Computed values

Compound & Space group & Theory & Result & lab value \\
\hline
TlUH2Cl8 & P-1 & r2SCAN+rVV10 shifted to the HSE06 gap & long-wavelength index of refraction 1.77; optical dielectric constant 3.12; n(589 nm) 1.81; Δn (long-wavelength limit) 0.091; double refraction for 589 nm light 0.100; Abbe number 27 & - \\
ordered Sr$_{0.5}$Ca$_{1.5}$NBr & Pm & r2SCAN shifted to the HSE06 gap & long-wavelength index of refraction 2.09; optical dielectric constant 4.38; n(589 nm) 2.18; Δn (long-wavelength limit) 0.029; double refraction for 589 nm light 0.030; Abbe number 15 & - \\
Sr$_{17}$Ge$_{6}$N$_{14}$ & P$\bar{1}$ & r2SCAN shifted to the HSE06 gap & long-wavelength index of refraction 2.83; optical dielectric constant 8.04; n(589 nm) 2.66; Δn (long-wavelength limit) 0.153; double refraction for 589 nm light 0.734; threshold energy for direct absorption of 1 per micrometer 0.93 eV & - \\
LiZr2(AsO4)3 & R-3c & r2SCAN shifted to the HSE06 gap & long-wavelength index of refraction 1.71; optical dielectric constant 2.93; n(589 nm) 1.74; Δn (long-wavelength limit) 0.000; double refraction for 589 nm light 0.000; Abbe number 45 & - \\
V$_{2}$O$_{5}$ (divanadium pentoxide) & P2$_{1}$/c & r2SCAN+rVV10 shifted to the HSE06 gap & long-wavelength index of refraction 2.35; optical dielectric constant 5.52; n(589 nm) 2.49; Δn (long-wavelength limit) 0.173; double refraction for 589 nm light 0.172; Abbe number 12 & V2O5 (Pmmn): refractive index = 2.42, electronic permittivity = 4 \\
calcium magnesium hydride Ca$_{4}$Mg$_{3}$H$_{14}$ & P$\bar{6}$2m & r2SCAN shifted to the HSE06 gap & long-wavelength index of refraction 1.95; optical dielectric constant 3.78; n(589 nm) 2.01; Δn (long-wavelength limit) 0.054; double refraction for 589 nm light 0.064; Abbe number 20 & - \\
Ag$_{2}$PSe$_{3}$ (silver hexaselenohypodiphosphate) & P2$_{1}$2$_{1}$2$_{1}$ & r2SCAN shifted to the HSE06 gap & long-wavelength index of refraction 2.85; optical dielectric constant 8.15; n(589 nm) 3.36; Δn (long-wavelength limit) 0.181; double refraction for 589 nm light 0.263; threshold energy for direct absorption of 1 per micrometer 2.08 eV & - \\
AuIrF6 & P-1 & r2SCAN+rVV10 shifted to the HSE06 gap & long-wavelength index of refraction 2.34; optical dielectric constant 5.49; n(589 nm) 2.72; Δn (long-wavelength limit) 0.640; double refraction for 589 nm light 2.410; threshold energy for direct absorption of 1 per micrometer 1.80 eV & - \\
cesium magnesium gold sulfide CsMgAuS$_{2}$ & Cmme & r2SCAN+rVV10 shifted to the HSE06 gap & long-wavelength index of refraction 2.19; optical dielectric constant 4.78; n(589 nm) 2.29; Δn (long-wavelength limit) 0.093; double refraction for 589 nm light 0.109; Abbe number 15 & - \\
lithium strontium neptunium oxide LiSrNpO$_{5}$ & C2/c & r2SCAN shifted to the HSE06 gap + spin-orbit coupling & long-wavelength index of refraction 1.98; optical dielectric constant 3.91; n(589 nm) 2.05; Δn (long-wavelength limit) 0.053; double refraction for 589 nm light 0.029; Abbe number 16 & - \\
La$_{2}$N$_{2}$S & C2/c & r2SCAN shifted to the HSE06 gap & long-wavelength index of refraction 2.82; optical dielectric constant 7.94; n(589 nm) 3.13; Δn (long-wavelength limit) 0.145; double refraction for 589 nm light 0.226; threshold energy for direct absorption of 1 per micrometer 1.45 eV & - \\
thallium thulium yttrium sulfide Tl$_{3}$Tm$_{2}$YS$_{6}$ & C2/m & r2SCAN+rVV10 shifted to the HSE06 gap & long-wavelength index of refraction 2.59; optical dielectric constant 6.69; n(589 nm) 2.77; Δn (long-wavelength limit) 0.094; double refraction for 589 nm light 0.118; threshold energy for direct absorption of 1 per micrometer 3.31 eV & - \\
Tl$_{2}$TcCl$_{2}$F$_{4}$ & C2/m & r2SCAN shifted to the HSE06 gap & long-wavelength index of refraction 1.90; optical dielectric constant 3.63; n(589 nm) 1.95; Δn (long-wavelength limit) 0.150; double refraction for 589 nm light 0.176; Abbe number 24 & - \\
indium gallium iodide In$_{2}$GaI$_{8}$ & C2/m & r2SCAN+rVV10 shifted to the HSE06 gap & long-wavelength index of refraction 2.56; optical dielectric constant 6.57; n(589 nm) 2.56; Δn (long-wavelength limit) 0.368; double refraction for 589 nm light 0.464; threshold energy for direct absorption of 1 per micrometer 0.77 eV & - \\
C$_{9}$H$_{7}$IN$_{2}$O & P$\bar{1}$ & r2SCAN+rVV10 shifted to the HSE06 gap & long-wavelength index of refraction 1.86; optical dielectric constant 3.44; n(589 nm) 1.92; Δn (long-wavelength limit) 0.491; double refraction for 589 nm light 0.558; Abbe number 16 & - \\
C$_{13}$H$_{11}$ClO$_{4}$ & P$\bar{1}$ & r2SCAN+rVV10 shifted to the HSE06 gap & long-wavelength index of refraction 1.80; optical dielectric constant 3.25; n(589 nm) 1.88; Δn (long-wavelength limit) 0.410; double refraction for 589 nm light 0.522; Abbe number 13 & - \\
sodium uranium sulfide Na₃US₄ & #65 & r2SCAN shifted to the HSE06 gap & long-wavelength index of refraction 2.20; optical dielectric constant 4.83; n(589 nm) 2.33; Δn (long-wavelength limit) 0.270; double refraction for 589 nm light 0.336; threshold energy for direct absorption of 1 per micrometer 2.80 eV & - \\
zinc beryllium telluride Zn$_{3}$BeTe$_{4}$ & I$\bar{4}$2m & r2SCAN shifted to the HSE06 gap + spin-orbit coupling & long-wavelength index of refraction 2.70; optical dielectric constant 7.31; n(589 nm) 2.94; Δn (long-wavelength limit) 0.009; double refraction for 589 nm light 0.013; threshold energy for direct absorption of 1 per micrometer 2.62 eV & - \\
rubidium thallium yttrium chloride Rb$_{2}$TlYCl$_{6}$ & P2$_{1}$/c & r2SCAN shifted to the HSE06 gap + spin-orbit coupling & long-wavelength index of refraction 1.73; optical dielectric constant 2.98; n(589 nm) 1.76; Δn (long-wavelength limit) 0.013; double refraction for 589 nm light 0.015; Abbe number 30 & - \\
sodium lead chloride Na$_{4}$PbCl$_{6}$ & Cmcm & r2SCAN shifted to the HSE06 gap & long-wavelength index of refraction 1.76; optical dielectric constant 3.11; n(589 nm) 1.80; Δn (long-wavelength limit) 0.053; double refraction for 589 nm light 0.058; Abbe number 29 & - \\
strontium hafnium vanadium oxide SrHfV$_{2}$O$_{8}$ & C2/m & r2SCAN shifted to the HSE06 gap & long-wavelength index of refraction 1.94; optical dielectric constant 3.75; n(589 nm) 1.98; Δn (long-wavelength limit) 0.063; double refraction for 589 nm light 0.064; Abbe number 27 & - \\
rubidium cerium plutonium sulfide Rb$_{4}$CePu$_{3}$S$_{8}$ & R$\bar{3}$m & r2SCAN+rVV10 shifted to the HSE06 gap & long-wavelength index of refraction 2.13; optical dielectric constant 4.53; n(589 nm) 2.25; Δn (long-wavelength limit) 0.210; double refraction for 589 nm light 0.307; threshold energy for direct absorption of 1 per micrometer 2.39 eV & - \\
cesium bismuth beryllium bromide CsBiBe$_{2}$Br$_{8}$ & R$\bar{3}$ & r2SCAN+rVV10 shifted to the HSE06 gap & long-wavelength index of refraction 2.03; optical dielectric constant 4.12; n(589 nm) 2.12; Δn (long-wavelength limit) 0.021; double refraction for 589 nm light 0.031; Abbe number 15 & - \\
Ba$_{3}$Ga$_{3}$NbSi$_{2}$O$_{14}$ (barium niobium gallium silicate) & P321 & r2SCAN shifted to the HSE06 gap & long-wavelength index of refraction 1.81; optical dielectric constant 3.26; n(589 nm) 1.83; Δn (long-wavelength limit) 0.037; double refraction for 589 nm light 0.042; Abbe number 42 & - \\
URb₂Te₂Se & #12 & r2SCAN+rVV10 shifted to the HSE06 gap & long-wavelength index of refraction 2.49; optical dielectric constant 6.19; n(589 nm) 3.95; Δn (long-wavelength limit) 0.672; double refraction for 589 nm light 4.660; threshold energy for direct absorption of 1 per micrometer 2.02 eV & - \\
C$_{6}$H$_{11}$N$_{3}$ & C2/c & r2SCAN+rVV10 shifted to the HSE06 gap & long-wavelength index of refraction 1.64; optical dielectric constant 2.70; n(589 nm) 1.66; Δn (long-wavelength limit) 0.090; double refraction for 589 nm light 0.098; Abbe number 45 & - \\
CeBr$_{3}$ (cerous bromide) & P6$_{3}$/m & r2SCAN+U shifted to the HSE06 gap & long-wavelength index of refraction 1.91; optical dielectric constant 3.65; n(589 nm) 1.95; Δn (long-wavelength limit) 0.054; double refraction for 589 nm light 0.058; Abbe number 37 & refractive index = 1.9 (at 370 nm, at emission peak wavelength) \\
strontium gadolinium uranium oxide Sr$_{2}$GdUO$_{6}$ & Fm$\bar{3}$m & r2SCAN+U shifted to the HSE06 gap & long-wavelength index of refraction 1.98; optical dielectric constant 3.90; n(589 nm) 2.02; Abbe number 31; threshold energy for direct absorption of 1 per micrometer 4.99 eV; theoretical energy difference ΔE (absorption onset minus band gap) 1.70 eV & - \\
hexagonal samarium(III) phosphate & - & r2SCAN shifted to the HSE06 gap & long-wavelength index of refraction 1.65; optical dielectric constant 2.72; n(589 nm) 1.67; Δn (long-wavelength limit) 0.057; double refraction for 589 nm light 0.060; Abbe number 64 & - \\
ordered Rb$_{0.5}$Li$_{3.5}$SiO$_{4}$ & C2/m & r2SCAN shifted to the HSE06 gap & long-wavelength index of refraction 1.59; optical dielectric constant 2.52; n(589 nm) 1.60; Δn (long-wavelength limit) 0.009; double refraction for 589 nm light 0.010; Abbe number 67 & - \\
C$_{13}$H$_{14}$F$_{3}$NO$_{3}$ & P2$_{1}$ & r2SCAN+rVV10 shifted to the HSE06 gap & long-wavelength index of refraction 1.63; optical dielectric constant 2.66; n(589 nm) 1.66; Δn (long-wavelength limit) 0.097; double refraction for 589 nm light 0.109; Abbe number 34 & - \\
Ca$_{2}$NiTe$_{4}$O$_{10}$Cl$_{2}$ & P$\bar{1}$ & r2SCAN+U shifted to the HSE06 gap & long-wavelength index of refraction 1.98; optical dielectric constant 3.91; n(589 nm) 2.03; Δn (long-wavelength limit) 0.153; double refraction for 589 nm light 0.171; Abbe number 27 & - \\